First-principles data

hybrid DFT (HSE06) run on GeRuSe (Pmn21) finished: calculated smallest direct gap = 1.49 eV, calculated Eg (with SOC) = 1.10 eV